With RPBE, we obtain for cubic perovskite NbSrO3 (at 5 gigapascals) a theoretical band gap of 0.0 eV.
Calculations on NaSrV2F11 (I4/m) with PBE+U yield a formation energy of -3.2 eV per atom.
With DFT-PBEsol, we obtain for rhenium molybdenum oxide (ReMoO6) (No. 25) (uniaxially strained by -3% along [010]) a volume of 13 Å³ per atom.
With DFT-PBEsol, we obtain for tungsten titanium oxide (WTiO4) (No. 44) (+1.2% biaxial strain parallel to (001)) a volume of 16 Å³ per atom.
Calculations on FeMo7 intermetallic (No. 229) with SevenNet-0 (machine-learned potential) yield a formation energy of 0.0 eV per atom.
With PBE+U, we obtain for Na5Cr2F13 (C2/m) a volume of 13 Å³ per atom.
Calculations on ordered GaTe0.5Se0.25S0.25 (No. 6) with PBE+D3(BJ) (remark: doubtful) yield a density of 5.060 g/cm³.
Calculations on Co2NCl (P-4m2) with PET-OMat-S (machine-learned potential) yield a shear modulus (Hill average) of 24.39 GPa, a Young's modulus (Hill average) of 67.05 GPa, a Poisson's ratio (Hill average) of 0.375, a longitudinal speed of sound in a polycrystal of 4.783 km/s, a transverse speed of sound in a polycrystal of 2.141 km/s and an elastic Debye temperature of 305.4 K.